DFT results

formula; theory; remark; result
skutterudite CoAs3; PET-OMat, harmonic, on a structure that the potential relaxed and DFT didn't; without LO-TO splitting; highest optical phonon frequency at Γ 296 cm^-1
B1 CrN; DFT (PBE); the same as without the splitting, since it is a metal in PBE; maximum phonon frequency at Γ with the non-analytical term correction 524 cm^-1